Relaxed structures from a DFT study of Ti on Mg's site in MgO (Fm-3m)

They can include metastable forms and reference structures, such as a clean host or a free molecule. Learned potentials proposed many of the starting structures, and made any amorphous part.

A periodic cell (Mg79O80Ti, net moment 2 μB), relaxed in HSE06:
160
Lattice="4.2038 8.4076 -8.4076 8.4076 8.4076 4.2038 8.4076 -8.4076 4.2038" pbc="T T T"
Mg 4.206 6.306 -6.294
Mg 8.404 6.306 -6.293
Mg 6.306 8.404 -6.294
Mg 8.406 10.511 -6.304
O 6.305 6.305 -6.212
Mg 12.595 0.016 -4.204
O 8.408 2.101 -4.204
Mg 10.506 2.104 -4.205
O 2.101 4.204 -4.204
Mg 4.204 4.204 -4.2
O 6.305 4.195 -4.192
Mg 8.406 4.204 -4.2
O 10.509 4.203 -4.204
O 4.195 6.306 -4.192
Mg 6.304 6.306 -4.182
O 8.415 6.306 -4.193
Mg 10.51 6.306 -4.202
O 6.305 8.416 -4.192
Mg 8.406 8.407 -4.2
O 10.509 8.409 -4.204
O 8.408 10.51 -4.204
Mg 10.506 10.507 -4.205
O 10.507 12.61 -4.205
Mg 12.595 12.595 -4.204
O 12.574 14.713 -4.204
O 8.408 -0.001 -2.102
Mg 10.508 -0.002 -2.101
O 12.612 -0.001 -2.103
O 2.102 2.104 -2.105
Mg 4.203 2.102 -2.103
O 6.305 2.098 -2.1
Mg 8.408 2.101 -2.102
O 10.51 2.098 -2.105
Mg 12.613 2.102 -2.101
O 14.714 2.104 -2.099
O 4.203 4.203 -2.099
Mg 6.305 4.2 -2.1
O 8.408 4.201 -2.102
Mg 10.51 4.2 -2.105
O 12.613 4.203 -2.105
Mg 14.714 4.204 -2.101
O 6.303 6.306 -2.099
Mg 8.408 6.306 -2.102
O 10.512 6.306 -2.105
Mg 12.615 6.306 -2.105
O 14.716 6.306 -2.105
O 8.408 8.41 -2.102
Mg 10.51 8.411 -2.105
O 12.613 8.409 -2.105
Mg 14.714 8.407 -2.101
Mg 8.408 10.511 -2.102
O 10.51 10.513 -2.105
Mg 12.613 10.509 -2.101
O 14.714 10.507 -2.099
Mg 16.814 10.508 -2.1
Mg 10.508 12.613 -2.101
O 12.612 12.612 -2.103
Mg 14.713 12.614 -2.09
Mg 6.315 -2.102 0.001
O 8.408 -2.102 0.001
Mg 10.508 -2.102 0.002
O 2.102 0.037 0
Mg 4.22 0.016 0
O 6.309 0.002 0.001
Mg 8.409 0.001 0
O 10.509 0 0
Mg 12.611 0 0.003
Mg 2.102 2.111 0
O 4.206 2.104 0
Mg 6.309 2.104 0
O 8.408 2.101 0
Mg 10.51 2.101 -0.003
O 12.612 2.102 0
Mg 14.713 2.103 0.002
Mg 4.205 4.204 0
O 6.306 4.203 0
Mg 8.409 4.204 -0.004
O 10.51 4.195 -0.012
Mg 12.612 4.204 -0.004
O 14.714 4.204 0
Mg 16.814 4.203 -0.001
Mg 6.305 6.306 -0.002
O 8.401 6.306 -0.011
Mg 10.511 6.306 -0.022
O 12.621 6.306 -0.012
Mg 14.715 6.306 -0.003
O 16.815 6.306 -0.002
Mg 18.908 6.306 -0.001
Mg 8.409 8.407 -0.004
O 10.51 8.416 -0.012
Mg 12.612 8.407 -0.004
O 14.714 8.408 0
Mg 16.814 8.408 -0.001
O 18.914 8.409 -0.001
Mg 10.51 10.511 -0.003
O 12.611 10.509 0
Mg 14.713 10.508 0.002
O 10.51 6.306 2.008
O 4.203 -4.203 2.101
Mg 6.307 -4.203 2.104
O 8.408 -4.204 2.102
Mg 10.509 -4.204 2.101
O 6.308 -2.102 2.106
Mg 8.408 -2.102 2.104
O 10.507 -2.102 2.104
Mg 12.608 -2.102 2.104
O 4.203 -0.001 2.101
Mg 6.307 -0.001 2.104
O 8.408 0 2.102
Mg 10.509 0 2.101
O 12.61 0.001 2.104
Mg 14.713 0.003 2.104
O 6.306 2.102 2.102
Mg 8.409 2.101 2.1
O 10.51 2.1 2.099
Mg 12.61 2.101 2.1
O 14.713 2.105 2.104
O 4.204 4.204 2.101
Mg 6.305 4.205 2.099
O 8.408 4.204 2.102
Mg 10.51 4.207 2.09
O 12.611 4.205 2.103
Mg 14.715 4.205 2.101
O 16.815 4.204 2.102
O 6.304 6.306 2.098
Mg 8.411 6.306 2.089
Mg 12.609 6.306 2.09
O 14.716 6.306 2.099
Mg 16.815 6.306 2.102
O 18.915 6.306 2.104
O 8.408 8.407 2.102
Mg 10.51 8.405 2.089
O 12.611 8.406 2.103
Mg 14.715 8.406 2.101
O 8.405 -6.303 4.203
Mg 8.407 -4.203 4.204
O 10.51 -4.203 4.204
O 8.408 -2.102 4.204
Mg 10.51 -2.102 4.204
O 12.611 -2.102 4.203
Mg 8.407 -0.001 4.204
O 10.51 0 4.204
Mg 12.612 -0.001 4.204
O 14.714 0.001 4.204
O 8.405 2.099 4.203
Mg 10.51 2.093 4.204
O 12.614 2.099 4.204
Mg 14.717 2.1 4.204
O 16.815 2.102 4.203
O 10.51 4.167 4.204
Mg 12.628 4.188 4.204
O 14.717 4.202 4.205
Mg 16.816 4.203 4.204
Ti 10.51 6.306 4.204
O 12.648 6.306 4.204
Mg 12.611 -2.102 6.303
O 12.611 0 6.305
Mg 14.712 -0.001 6.303
O 14.713 2.102 6.305
Mg 16.817 2.103 6.304

A periodic cell (Mg79O80Ti, charge +1, net moment 1 μB), relaxed in HSE06:
160
Lattice="4.2038 8.4076 -8.4076 8.4076 8.4076 4.2038 8.4076 -8.4076 4.2038" pbc="T T T"
Mg 4.204 6.287 -6.267
O 6.3 6.311 -6.312
Mg 6.327 8.408 -6.284
O 8.406 2.098 -4.205
Mg 10.471 2.121 -4.204
O 2.102 4.204 -4.204
Mg 4.204 4.2 -4.199
O 6.303 4.205 -4.206
Mg 8.402 4.207 -4.204
O 10.52 4.193 -4.205
O 4.203 6.309 -4.203
Mg 6.309 6.304 -4.198
O 8.409 6.304 -4.206
Mg 10.51 6.308 -4.204
O 6.303 8.408 -4.205
Mg 8.413 8.408 -4.201
O 10.51 8.408 -4.205
O 8.409 10.511 -4.206
Mg 10.51 10.507 -4.204
O 10.52 12.622 -4.205
Mg 6.306 0 -2.102
O 8.409 0 -2.105
Mg 10.488 0 -2.08
O 12.611 0 -2.114
O 2.096 2.096 -2.096
Mg 4.21 2.103 -2.106
O 6.306 2.102 -2.102
Mg 8.402 2.103 -2.099
O 10.515 2.096 -2.108
Mg 12.611 2.121 -2.063
O 14.708 2.096 -2.108
O 4.202 4.202 -2.1
Mg 6.306 4.204 -2.102
O 8.409 4.202 -2.105
Mg 10.507 4.206 -2.1
O 12.611 4.193 -2.112
Mg 14.715 4.206 -2.099
O 6.306 6.306 -2.102
Mg 8.409 6.305 -2.106
O 10.511 6.303 -2.104
Mg 12.611 6.308 -2.103
O 14.711 6.303 -2.103
Mg 6.306 8.408 -2.102
O 8.408 8.408 -2.105
Mg 10.512 8.408 -2.106
O 12.611 8.408 -2.102
Mg 14.709 8.408 -2.105
O 16.815 8.408 -2.099
Mg 8.409 10.511 -2.106
O 10.511 10.512 -2.104
Mg 12.611 10.507 -2.103
O 14.711 10.512 -2.103
Mg 10.507 12.609 -2.1
O 12.611 12.622 -2.112
Mg 14.715 12.609 -2.099
Mg 6.309 -2.103 0.001
O 8.41 -2.103 0.001
Mg 10.505 -2.103 0.006
Ti 0 0 0
O 2.09 0 0
Mg 4.227 0 0.001
O 6.309 0 0
Mg 8.405 0 0.005
O 10.512 0 0
Mg 12.611 0 0.022
Mg 2.141 2.121 0
O 4.205 2.098 0.001
Mg 6.309 2.103 0.001
O 8.41 2.103 0.001
Mg 10.505 2.103 0.006
O 12.611 2.098 0.001
Mg 14.717 2.103 0.006
Mg 4.209 4.207 0
O 6.308 4.205 0.001
Mg 8.408 4.2 -0.006
O 10.51 4.204 0
Mg 12.611 4.207 0.005
O 14.711 4.202 -0.002
Mg 16.81 4.2 0
Mg 6.302 6.304 -0.006
O 8.409 6.309 -0.002
Mg 10.514 6.304 -0.007
O 12.61 6.304 -0.001
Mg 14.71 6.305 -0.001
O 16.814 6.309 -0.001
Mg 18.879 6.287 -0.001
Mg 8.409 8.408 -0.023
O 10.507 8.408 0
Mg 12.615 8.408 -0.005
O 14.71 8.408 -0.001
Mg 16.793 8.408 -0.001
O 18.929 8.408 0
Mg 10.514 10.511 -0.007
O 12.61 10.511 -0.001
Mg 14.71 10.511 -0.001
O 4.204 -4.204 2.102
Mg 6.304 -4.202 2.099
O 8.408 -4.215 2.112
Mg 10.512 -4.202 2.1
Mg 4.211 -2.103 2.106
O 6.308 -2.104 2.103
Mg 8.408 -2.099 2.102
O 10.509 -2.104 2.104
Mg 12.611 -2.103 2.105
O 4.204 0 2.099
Mg 6.31 0 2.104
O 8.409 0 2.102
Mg 10.507 0 2.106
O 12.611 0 2.105
Mg 4.211 2.103 2.106
O 6.308 2.104 2.103
Mg 8.408 2.099 2.102
O 10.509 2.104 2.104
Mg 12.611 2.103 2.105
O 14.713 2.102 2.102
O 4.204 4.204 2.102
Mg 6.304 4.202 2.099
O 8.408 4.215 2.112
Mg 10.512 4.202 2.1
O 12.61 4.205 2.104
Mg 14.713 4.204 2.102
O 16.817 4.205 2.099
O 6.312 6.311 2.107
Mg 8.408 6.287 2.063
O 10.504 6.311 2.107
Mg 12.618 6.304 2.098
O 14.713 6.306 2.102
Mg 16.809 6.304 2.105
O 18.923 6.311 2.096
O 8.408 8.408 2.114
Mg 10.531 8.408 2.08
O 12.61 8.408 2.105
O 8.408 -6.394 4.204
Mg 8.408 -4.18 4.204
O 10.5 -4.215 4.204
O 8.408 -2.102 4.204
Mg 10.509 -2.099 4.204
O 12.611 -2.103 4.205
Mg 8.408 0 4.204
O 10.509 0 4.205
Mg 12.606 0 4.2
O 14.716 0 4.205
O 8.408 2.102 4.204
Mg 10.509 2.099 4.204
O 12.611 2.103 4.205
Mg 14.71 2.103 4.197
O 16.816 2.098 4.202
Mg 8.408 4.18 4.204
O 10.5 4.215 4.204
Mg 12.617 4.2 4.204
O 14.716 4.202 4.205
Mg 16.815 4.207 4.198
Mg 10.548 6.287 4.204
O 12.613 6.309 4.204
O 8.408 6.394 4.204
Mg 12.605 -2.103 6.301
Mg 14.692 0 6.284
Mg 12.605 2.103 6.301
O 14.719 2.096 6.311
Mg 16.816 2.121 6.267

A periodic cell (Mg79O80Ti, charge +2), relaxed in HSE06:
160
Lattice="4.2038 8.4076 -8.4076 8.4076 8.4076 4.2038 8.4076 -8.4076 4.2038" pbc="T T T"
Mg 4.204 6.265 -6.267
O 6.293 6.318 -6.32
Mg 6.345 8.408 -6.268
O 8.417 2.087 -4.204
Mg 10.47 2.142 -4.204
O 2.102 4.204 -4.204
Mg 4.203 4.197 -4.197
O 6.303 4.205 -4.207
Mg 8.401 4.21 -4.205
O 10.525 4.195 -4.205
O 4.204 6.32 -4.213
Mg 6.309 6.301 -4.198
O 8.405 6.307 -4.21
Mg 10.508 6.314 -4.206
O 6.289 8.408 -4.216
Mg 8.414 8.408 -4.202
O 10.506 8.408 -4.21
O 8.405 10.509 -4.21
Mg 10.508 10.501 -4.206
O 10.525 12.62 -4.205
O 12.612 0 -2.23
Mg 6.306 0 -2.102
O 8.42 0 -2.119
Mg 10.471 0 -2.063
O 2.089 2.09 -2.089
Mg 4.21 2.107 -2.105
O 6.306 2.1 -2.102
Mg 8.401 2.107 -2.099
O 10.523 2.09 -2.116
Mg 12.611 2.142 -2.063
O 14.7 2.09 -2.116
O 4.201 4.203 -2.099
Mg 6.306 4.204 -2.102
O 8.411 4.203 -2.106
Mg 10.505 4.212 -2.1
O 12.61 4.195 -2.117
Mg 14.716 4.212 -2.098
O 6.306 6.308 -2.102
Mg 8.408 6.303 -2.11
O 10.507 6.306 -2.103
Mg 12.61 6.314 -2.101
O 14.712 6.306 -2.1
Mg 6.306 8.408 -2.102
O 8.404 8.408 -2.112
Mg 10.512 8.408 -2.111
O 12.606 8.408 -2.099
Mg 14.705 8.408 -2.104
O 16.825 8.408 -2.084
Mg 8.408 10.512 -2.11
O 10.507 10.51 -2.103
Mg 12.61 10.501 -2.101
O 14.712 10.51 -2.1
Mg 10.505 12.603 -2.1
O 12.61 12.62 -2.117
Mg 14.716 12.603 -2.098
Mg 8.408 8.408 -0.054
Mg 6.314 -2.104 0
O 8.414 -2.101 -0.003
Mg 10.507 -2.106 0.007
Ti 0 0 0
O 1.975 0 0
Mg 4.258 0 0
O 6.316 0 -0.004
Mg 8.406 0 0.006
O 10.528 0 -0.01
Mg 2.141 2.142 0
O 4.195 2.087 0
Mg 6.314 2.104 -0.001
O 8.414 2.101 -0.003
Mg 10.507 2.106 0.007
O 12.612 2.087 -0.009
Mg 14.717 2.107 0.006
Mg 4.211 4.21 0
O 6.309 4.205 0.002
Mg 8.408 4.197 -0.007
O 10.51 4.204 0
Mg 12.611 4.21 0.007
O 14.71 4.203 -0.003
Mg 16.808 4.197 -0.001
Mg 6.303 6.301 -0.007
O 8.408 6.32 0.009
Mg 10.513 6.302 -0.008
O 12.605 6.307 0.002
Mg 14.706 6.303 0
O 16.825 6.32 0
Mg 18.878 6.265 -0.001
O 10.491 8.408 0.01
Mg 12.614 8.408 -0.007
O 14.703 8.408 0.003
Mg 16.762 8.408 -0.001
O 19.045 8.408 0
Mg 10.513 10.513 -0.008
O 12.605 10.509 0.002
Mg 14.706 10.512 0
Mg 12.611 0 0.053
O 4.204 -4.204 2.102
Mg 6.303 -4.196 2.097
O 8.409 -4.213 2.116
Mg 10.514 -4.196 2.099
Mg 4.212 -2.106 2.105
O 6.307 -2.102 2.099
Mg 8.41 -2.094 2.1
O 10.512 -2.102 2.103
Mg 12.612 -2.104 2.109
O 4.194 0 2.083
Mg 6.315 0 2.104
O 8.413 0 2.098
Mg 10.507 0 2.11
O 12.615 0 2.112
Mg 4.212 2.106 2.105
O 6.307 2.102 2.099
Mg 8.41 2.094 2.1
O 10.512 2.102 2.103
Mg 12.612 2.104 2.109
O 14.713 2.1 2.102
O 4.204 4.204 2.102
Mg 6.303 4.196 2.097
O 8.409 4.213 2.116
Mg 10.514 4.196 2.099
O 12.609 4.205 2.105
Mg 14.713 4.204 2.102
O 16.818 4.205 2.098
O 6.319 6.318 2.115
Mg 8.408 6.265 2.062
O 10.496 6.318 2.115
Mg 12.618 6.301 2.098
O 14.713 6.308 2.102
Mg 16.809 6.301 2.105
O 18.931 6.318 2.088
Mg 10.548 8.408 2.063
O 12.6 8.408 2.118
O 8.408 8.408 2.229
O 8.408 -6.433 4.203
O 10.495 -4.213 4.205
Mg 8.408 -4.148 4.203
O 8.408 -2.095 4.204
Mg 10.511 -2.094 4.205
O 12.614 -2.101 4.21
Mg 8.408 0 4.204
O 10.513 0 4.209
Mg 12.605 0 4.201
O 14.73 0 4.215
O 8.408 2.095 4.204
Mg 10.511 2.094 4.205
O 12.614 2.101 4.21
Mg 14.71 2.107 4.197
O 16.815 2.087 4.213
Mg 8.408 4.148 4.204
O 10.495 4.213 4.205
Mg 12.619 4.197 4.204
O 14.717 4.203 4.206
Mg 16.816 4.21 4.197
Mg 10.549 6.265 4.204
O 12.602 6.32 4.204
O 8.408 6.433 4.204
Mg 12.604 -2.106 6.302
Mg 14.674 0 6.267
Mg 12.604 2.106 6.302
O 14.727 2.09 6.319
Mg 16.816 2.142 6.266

A periodic cell (Mg79O80Ti, charge +1, net moment 1 μB), relaxed in HSE06:
160
Lattice="4.2038 8.4076 -8.4076 8.4076 8.4076 4.2038 8.4076 -8.4076 4.2038" pbc="T T T"
Mg 4.204 6.267 -6.288
O 6.3 6.311 -6.313
Mg 6.344 8.408 -6.288
O 8.409 2.1 -4.204
Mg 10.489 2.124 -4.205
O 2.102 4.204 -4.205
Mg 4.204 4.199 -4.201
O 6.304 4.206 -4.206
Mg 8.404 4.208 -4.205
O 10.513 4.204 -4.205
O 4.204 6.316 -4.215
Mg 6.309 6.303 -4.203
O 8.406 6.308 -4.207
Mg 10.51 6.31 -4.205
O 6.295 8.408 -4.216
Mg 8.414 8.408 -4.203
O 10.509 8.408 -4.206
O 8.406 10.507 -4.207
Mg 10.51 10.505 -4.205
O 10.513 12.611 -4.205
O 12.612 0 -2.191
Mg 6.306 0 -2.103
O 8.408 0 -2.108
Mg 10.472 0 -2.084
O 2.096 2.097 -2.097
Mg 4.21 2.106 -2.104
O 6.306 2.103 -2.103
Mg 8.402 2.106 -2.102
O 10.516 2.097 -2.108
Mg 12.612 2.141 -2.084
O 14.707 2.096 -2.109
O 4.204 4.206 -2.103
Mg 6.306 4.205 -2.103
O 8.409 4.206 -2.103
Mg 10.506 4.211 -2.102
O 12.611 4.205 -2.106
Mg 14.717 4.21 -2.101
O 6.306 6.309 -2.103
Mg 8.408 6.306 -2.106
O 10.508 6.308 -2.101
Mg 12.611 6.31 -2.102
O 14.713 6.306 -2.102
Mg 6.306 8.408 -2.103
O 8.405 8.408 -2.105
Mg 10.511 8.408 -2.106
O 12.609 8.408 -2.1
Mg 14.71 8.408 -2.104
O 16.815 8.408 -2.098
Mg 8.408 10.51 -2.106
O 10.508 10.508 -2.101
Mg 12.611 10.505 -2.102
O 14.713 10.509 -2.102
Mg 10.506 12.604 -2.102
O 12.611 12.61 -2.106
Mg 14.717 12.605 -2.101
Mg 6.309 -2.103 -0.001
O 8.411 -2.101 -0.003
Mg 10.507 -2.104 0.001
Ti 0.001 0 -0.001
O 2.09 0 -0.001
Mg 4.226 0 -0.001
O 6.309 0 -0.002
Mg 8.404 0 0.003
O 10.522 0 -0.012
Mg 12.612 0 0.023
Mg 2.124 2.124 -0.001
O 4.204 2.1 -0.001
Mg 6.309 2.103 -0.001
O 8.411 2.101 -0.003
Mg 10.507 2.104 0.001
O 12.612 2.092 -0.011
Mg 14.716 2.104 0.001
Mg 4.208 4.208 -0.001
O 6.309 4.206 0
Mg 8.408 4.199 -0.005
O 10.51 4.204 -0.001
Mg 12.612 4.209 0.003
O 14.711 4.202 -0.002
Mg 16.812 4.199 -0.001
Mg 6.304 6.303 -0.003
O 8.408 6.316 0.009
Mg 10.513 6.304 -0.003
O 12.609 6.307 0.001
Mg 14.711 6.305 -0.001
O 16.816 6.308 -0.001
Mg 18.896 6.284 -0.001
Mg 8.408 8.408 -0.025
O 10.498 8.408 0.01
Mg 12.616 8.408 -0.005
O 14.711 8.408 0
Mg 16.794 8.408 -0.001
O 18.93 8.408 -0.001
Mg 10.513 10.512 -0.003
O 12.609 10.508 0.001
Mg 14.711 10.511 -0.001
O 4.204 -4.204 2.101
Mg 6.303 -4.197 2.099
O 8.409 -4.202 2.104
Mg 10.514 -4.197 2.1
Mg 4.21 -2.105 2.102
O 6.307 -2.101 2.1
Mg 8.409 -2.097 2.1
O 10.512 -2.1 2.099
Mg 12.612 -2.102 2.104
O 4.205 0 2.096
Mg 6.31 0 2.102
O 8.411 0 2.098
Mg 10.509 0 2.104
O 12.615 0 2.103
Mg 4.21 2.105 2.102
O 6.307 2.101 2.1
Mg 8.409 2.097 2.1
O 10.512 2.1 2.099
Mg 12.612 2.102 2.104
O 14.714 2.099 2.101
O 4.204 4.204 2.101
Mg 6.303 4.198 2.099
O 8.409 4.202 2.104
Mg 10.514 4.197 2.1
O 12.611 4.202 2.101
Mg 14.714 4.202 2.101
O 16.816 4.202 2.101
O 6.313 6.311 2.107
Mg 8.408 6.267 2.082
O 10.504 6.311 2.106
Mg 12.618 6.301 2.1
O 14.714 6.305 2.101
Mg 16.81 6.301 2.102
O 18.924 6.311 2.095
Mg 10.548 8.408 2.082
O 12.612 8.408 2.105
O 8.408 8.408 2.189
O 8.408 -6.317 4.203
Mg 8.408 -4.18 4.203
O 10.507 -4.203 4.203
O 8.408 -2.099 4.203
Mg 10.51 -2.098 4.203
O 12.614 -2.1 4.205
Mg 8.408 0 4.203
O 10.511 0 4.204
Mg 12.606 0 4.2
O 14.725 0 4.214
O 8.408 2.099 4.203
Mg 10.51 2.098 4.203
O 12.614 2.1 4.205
Mg 14.711 2.104 4.201
O 16.816 2.092 4.213
Mg 8.408 4.18 4.203
O 10.507 4.203 4.203
Mg 12.616 4.199 4.203
O 14.716 4.202 4.204
Mg 16.816 4.209 4.199
O 8.408 6.318 4.203
Mg 10.531 6.284 4.203
O 12.611 6.308 4.202
Mg 12.606 -2.105 6.304
Mg 14.676 0 6.286
Mg 12.606 2.105 6.304
O 14.72 2.096 6.311
Mg 16.816 2.141 6.286

A periodic cell (Mg79O80Ti, charge +1, net moment 1 μB), relaxed in HSE06:
160
Lattice="4.2038 8.4076 -8.4076 8.4076 8.4076 4.2038 8.4076 -8.4076 4.2038" pbc="T T T"
Mg 4.186 6.305 -6.268
O 6.306 6.306 -6.319
Mg 8.427 6.305 -6.268
Mg 6.306 8.43 -6.285
Mg 8.409 10.516 -6.302
Mg 12.593 0.039 -4.205
O 8.408 2.1 -4.205
Mg 10.506 2.107 -4.204
O 2.105 4.206 -4.207
Mg 4.203 4.2 -4.199
O 6.307 4.205 -4.205
Mg 8.409 4.199 -4.199
O 10.508 4.205 -4.207
O 4.209 6.305 -4.204
Mg 6.306 6.305 -4.182
O 8.403 6.306 -4.205
Mg 10.514 6.305 -4.2
O 6.307 8.406 -4.205
Mg 8.409 8.412 -4.199
O 10.508 8.406 -4.207
O 8.408 10.511 -4.205
Mg 10.506 10.504 -4.204
O 10.52 12.621 -4.204
Mg 12.593 12.572 -4.205
Mg 6.308 0.002 -2.105
O 8.408 -0.003 -2.103
Mg 10.508 0.002 -2.1
O 12.618 -0.006 -2.109
O 2.102 2.102 -2.1
Mg 4.206 2.108 -2.106
O 6.305 2.1 -2.1
Mg 8.408 2.1 -2.103
O 10.511 2.1 -2.105
Mg 12.61 2.108 -2.099
O 14.714 2.102 -2.105
O 4.205 4.204 -2.102
Mg 6.306 4.202 -2.1
O 8.408 4.203 -2.103
Mg 10.51 4.202 -2.105
O 12.611 4.204 -2.103
Mg 14.713 4.208 -2.102
O 6.307 6.305 -2.1
Mg 8.408 6.305 -2.103
O 10.509 6.305 -2.105
Mg 12.613 6.305 -2.107
O 14.713 6.306 -2.102
Mg 6.306 8.409 -2.1
O 8.408 8.408 -2.103
Mg 10.51 8.409 -2.105
O 12.611 8.407 -2.103
Mg 14.713 8.403 -2.102
Mg 8.408 10.511 -2.103
O 10.511 10.511 -2.105
Mg 12.61 10.503 -2.099
O 14.714 10.509 -2.105
Mg 16.817 10.502 -2.098
Mg 10.508 12.609 -2.1
O 12.618 12.617 -2.109
Mg 14.714 12.589 -2.081
Mg 6.33 -2.102 0
O 8.411 -2.102 -0.003
Mg 10.508 -2.102 0.005
O 2.102 -0.012 -0.001
Mg 4.223 0.039 0
O 6.296 -0.01 -0.001
Mg 8.411 0 -0.001
O 10.512 -0.002 -0.003
Mg 12.611 0.003 0.005
Mg 2.102 2.125 -0.001
O 4.201 2.103 0
Mg 6.31 2.107 -0.001
O 8.408 2.1 0
Mg 10.51 2.097 -0.005
O 12.612 2.102 -0.001
Mg 14.714 2.106 0.003
Mg 4.205 4.208 0
O 6.308 4.205 0.002
Mg 8.407 4.199 -0.007
O 10.51 4.205 0
Mg 12.613 4.2 -0.006
O 14.711 4.206 0.001
Mg 16.813 4.204 0
Mg 6.302 6.305 -0.005
O 8.413 6.305 -0.001
Mg 10.51 6.305 -0.023
O 12.607 6.306 -0.001
Mg 14.716 6.305 -0.006
O 16.813 6.305 0.002
Mg 18.893 6.305 -0.001
Mg 8.407 8.412 -0.007
O 10.51 8.406 0
Mg 12.613 8.411 -0.006
O 14.711 8.405 0.001
Mg 16.813 8.407 0
O 18.928 8.397 -0.001
Mg 10.51 10.514 -0.005
O 12.612 10.509 -0.001
Mg 14.714 10.505 0.003
Mg 6.308 -4.206 2.104
O 8.406 -4.202 2.099
Mg 10.51 -4.2 2.101
O 6.295 -2.102 2.09
Mg 8.411 -2.102 2.103
O 10.511 -2.102 2.101
Mg 12.611 -2.102 2.105
O 4.199 -0.005 2.095
Mg 6.308 0.002 2.104
O 8.406 -0.002 2.099
Mg 10.51 -0.004 2.101
O 12.613 -0.001 2.102
O 6.306 2.102 2.101
Mg 8.407 2.095 2.097
O 10.51 2.101 2.104
Mg 12.613 2.095 2.098
O 14.712 2.104 2.104
O 4.206 4.206 2.104
Mg 6.304 4.201 2.099
O 8.413 4.209 2.107
Mg 10.51 4.181 2.08
O 12.606 4.209 2.108
Mg 14.716 4.201 2.099
O 16.816 4.207 2.101
O 6.317 6.305 2.113
Mg 8.389 6.305 2.063
O 10.51 6.306 2.114
Mg 12.63 6.306 2.063
O 14.703 6.305 2.112
Mg 16.816 6.305 2.101
O 18.928 6.305 2.09
O 8.413 8.402 2.107
Mg 10.51 8.43 2.08
O 12.606 8.402 2.108
O 8.411 -6.304 4.202
Mg 8.407 -4.199 4.203
O 10.51 -4.201 4.203
O 8.405 -2.102 4.2
Mg 10.51 -2.102 4.203
O 12.615 -2.102 4.206
Mg 8.407 -0.005 4.203
O 10.51 -0.003 4.203
Mg 12.613 -0.005 4.204
O 14.716 -0.001 4.206
O 8.411 2.1 4.202
Mg 10.51 2.078 4.203
O 12.608 2.1 4.204
Mg 14.718 2.096 4.203
O 16.815 2.104 4.204
O 10.51 4.215 4.203
Mg 12.631 4.165 4.203
O 14.704 4.214 4.203
Mg 16.818 4.204 4.203
O 8.496 6.305 4.203
Ti 10.51 6.306 4.203
O 12.524 6.306 4.203
Mg 12.609 -2.102 6.304
O 12.614 -0.002 6.307
Mg 14.712 0.002 6.302
O 14.714 2.102 6.305
Mg 16.815 2.109 6.301
O 12.606 4.209 6.299
